GePtZr in F-43m
functional: HSE06
K0: 164 GPa